DFT results

Calculations on the point defect Cd_C in 3C-SiC (charge state +4) with r2SCAN + T-matrix (remark: not checked against measurements; the defect's scattering is probably a little low; a weak resonance can come from the cell's size) yield a resonant phonon-scattering frequency of 1.7 THz. Calculations on the point defect La_C in diamond (C) (charge state -1) with HSE06 (partly with r2SCAN force constants) + T-matrix (remark: not checked against measurements; from a small supercell, whose images affect the defect strongly) yield a resonant phonon-scattering frequency of 4.3 THz. Calculations on the point defect O_i in zinc-blende GeSi (ordered approximant, zero net defect charge) with HSE06 (partly with r2SCAN force constants) + T-matrix (remark: not checked against measurements; from a small supercell, whose images affect the defect strongly; the real, disordered material conducts heat much less well; rough, as an atom is too loosely held to be harmonic) yield a resonant phonon-scattering frequency of 0.98 THz. With PBEsol (partly with r2SCAN force constants) + T-matrix, we obtain for Fe on B's site in cubic BAs [F-43m] (charge +1) (remark: not checked against measurements; from a small supercell, whose images affect the defect strongly) a resonant phonon-scattering frequency of 3.4 THz.